Formula & Symmetry & System & Method & Remark & Result \\
\hline
β-Si$_3$N$_4$ & - & H–Si complex (H$_{i}$–Si$_{N}$), charge -1, spin 1/2, on the N site with 3 Si at a mean 1.74 Å, about C1 symmetry, nucleus: H with 1 Si at 1.57 Å, part of the defect, 1.57 Å from the atom with the most spin & r2SCAN on HSE06 geometries & this charge is never the stable one & isotropic ¹H hyperfine coupling a 369 MHz; axial ¹H hyperfine coupling b (A∥ = a + 2b) 1.36 MHz; net spin on the atom (in its Voronoi cell) 0.208 electrons \\
corundum (Al$_2$O$_3$) & - & C at an interstitial site (C$_{i}$), net magnetization 1 μB (q = +3), 0 μB (q = +2) & r²SCAN & the same atoms are lower as another defect; such energies were too low in their lab check & vertical emission energy if radiative (electron capture at charge +3) 2.85 eV; vertical photoionization energy (hole release from charge +3) 4.30 eV \\
reduced-density amorphous InGaZnO$_4$ (ρ = 5.24 g cm⁻³) & - & In atom (neighbours O at 2.06, 2.07, 2.21 and 2.45 Å; H at 1.90 Å; nearest metal Zn at 2.80 Å; 1.9 Å from the defect) at an O vacancy holding one H (charge 0; as H on metal; the missing O was bonded to 1 In and 2 Zn; nearest metals Zn at 1.9 Å, In at 2.4 Å, Zn at 2.9 Å, Ga at 3.1 Å and Ga at 3.4 Å) & HSE06 on r2SCAN geometries & not checked against measurements; a learned potential made the glass; the structure isn't a minimum in HSE06; this method's Ga and In couplings were 30 to 70% too small in two measured radicals; the isotropic part lacks core polarization; this form is never the stable one in HSE06 & isotropic ¹¹⁵In hyperfine coupling 330 MHz; principal ¹¹⁵In hyperfine value (smallest in size) 316 MHz; principal ¹¹⁵In hyperfine value (middle in size) 318 MHz; principal ¹¹⁵In hyperfine value (largest in size) 357 MHz \\
*RhCl(CO)$_2$ → *RhCl(CO) + *CO on Rh(111) (CO precoverage 7.9 nm⁻²) & - & surface cell area 1.01 nm² & harmonic transition-state theory on RPBE//rev-vdW-DF2 & an adsorbed state may be short-lived; may be too fast, as any rise to the separated fragments isn't counted & log10 of the forward rate constant in s⁻¹ (200 °C) 8.9; log10 of the forward rate constant in s⁻¹ (300 °C) 9.5; log10 of the forward rate constant in s⁻¹ (400 °C) 10.0 \\
monoclinic ZrO$_2$ & P2$_1$/c, monoclinic & H–N complex (H$_{i}$–N$_{O}$), charge +1, spin 1/2, on the O site with 3 Zr at a mean 2.09 Å, about C1 symmetry, nucleus: Zr with 6 O at 2.05 to 2.23 Å and 1 N at 2.37 Å, 2.37 Å from the atom with the most spin & DD-PBE0 on HSE06 geometries & this charge is never the stable one; the isotropic part is numerically unsure by about 3 MHz; the isotropic part lacks core polarization & isotropic ⁹¹Zr hyperfine coupling a -5.10 MHz \\
Mo(CH3C(CH2)(CH3)N) adsorbed on Si-terminated hexagonal MoSi2(10-11) & - & - & rev-vdW-DF2 & - & net Bader charge on the adsorbate -1.14 e; work function change on adsorption (one adsorbate per 1.07 nm²) -0.70 eV; highest harmonic wavenumber of the adsorbate 3013 cm-1 \\
SiICH2CHCH2 adsorbed on Si-terminated MnP-type RhSi(011) (axes b < a < c) & - & - & RPBE//rev-vdW-DF2 & the same calculation in rev-vdW-DF2 missed its lab check & formation energy (against CH4(g), SiH4(g), HI(g) and H2(g)) 1.90 eV \\
BN & F-43m & S on N's site, charge +1 & r²SCAN & - & Bader charge of B (mean over 4 atoms 1.8 Å from the defect's centre) 2.13 e; Bader charge of N (mean over 12 atoms 2.6 Å from the defect's centre) -2.18 e \\